PdPtSbPb (space group P3m1) by PET-MAD-S 1.6 (machine-learned potential) → heat of formation -0.38 eV per atom
orthorhombic Nb$_2$W intermetallic (space group Fmmm, orthorhombic) by MACE-MPA-0 (machine-learned potential) → heat of formation 0.00 eV per atom
tetragonal rubidium zirconium iron arsenide RbZrFeAs$_2$ (space group I$\bar{4}$m2, tetragonal), spins ferromagnetic by DFT-PBE (remark: doubtful: it includes the strain energy of another functional's geometry) → heat of formation -0.57 eV per atom
tetragonal ordered EuS$_{0.5}$Te$_{0.5}$ (space group P4/mmm, tetragonal) by DFT-PBEsol → heat of formation -1.86 eV per atom
Li2HgV3O8 (space group P-1) by PBE+U → heat of formation -2.02 eV per atom
tetragonal ruthenium platinum palladium silicide Ru$_3$PtPdSi$_5$ (space group P4mm, tetragonal) by MACE-MPA-0 (machine-learned potential) → heat of formation -0.47 eV per atom
trigonal iridium nickel silicide IrNi$_7$Si$_4$ (space group P$\bar{3}$m1, trigonal) by PET-OMat-S (machine-learned potential) → heat of formation -0.50 eV per atom
Al6PAs5 (space group Cm) by DFT (LDA) (remark: doubtful: it includes the strain energy of another functional's geometry) → heat of formation -0.52 eV per atom
In4AlAs5 (space group R3m) by DFT-PBEsol → heat of formation -0.23 eV per atom
MgGeO2 (space group Amm2) by MACE-MPA-0 (machine-learned potential) → heat of formation -1.86 eV per atom
rhombohedral cesium manganese cobalt fluoride Cs$_4$Mn$_3$CoF$_{12}$ (space group R$\bar{3}$m, rhombohedral) by PBE+U → heat of formation -2.90 eV per atom
hexagonal molybdenum indium telluride Mo$_3$InTe$_3$ (space group P6$_3$/m, hexagonal) by DFT (LDA) → heat of formation -0.22 eV per atom
monoclinic ordered PbS$_{0.75}$Te$_{0.25}$ (space group Cm, monoclinic), P1 order with 46% unlike pairs by DFT-PBE → heat of formation -0.48 eV per atom
trigonal indium gallium aluminum arsenide InGa$_2$Al$_3$As$_6$ (space group P31m, trigonal) by DFT-PBE → heat of formation -0.39 eV per atom
Nb8AsP7 (space group C2) by DFT-PBEsol (remark: doubtful: it includes the strain energy of another functional's geometry) → heat of formation -1.03 eV per atom
trigonal ordered InP$_{0.5}$As$_{0.5}$ (space group P3m1, trigonal) by DFT-PBEsol → heat of formation -0.21 eV per atom
cubic AgCuPdSn intermetallic (space group F$\bar{4}$3m, cubic) by WC → heat of formation -0.15 eV per atom
trigonal ordered ZnSe$_{0.5}$Te$_{0.5}$ (space group P3m1, trigonal) by PBEsol+D3 → heat of formation -0.34 eV per atom
monoclinic hafnium zirconium nitride HfZr$_2$N$_3$ (space group C2/m, monoclinic), C2/m order with 50% unlike pairs by DFT-PBEsol → heat of formation -1.98 eV per atom
orthorhombic magnesium zinc oxide MgZn$_2$O$_3$ (space group Cmc2$_1$, orthorhombic) by DFT-PBEsol → heat of formation -1.90 eV per atom
monoclinic hafnium niobium titanium nitride Hf$_3$NbTi$_2$N$_6$ (space group C2/m, monoclinic) by DFT (LDA) (remark: doubtful: it includes the strain energy of another functional's geometry) → heat of formation -1.99 eV per atom
trigonal zirconium vanadium nitride ZrV$_2$N$_3$ (space group P$\bar{3}$m1, trigonal) by PET-OMAD-S (machine-learned potential) → heat of formation -1.38 eV per atom
CdGa2SnO6 (space group P-6m2) by DFT (LDA) → heat of formation -1.51 eV per atom
monoclinic MgSSe$_2$TeZn$_3$ (space group Pm, monoclinic) by PET-OMAD-S (machine-learned potential) → heat of formation -0.71 eV per atom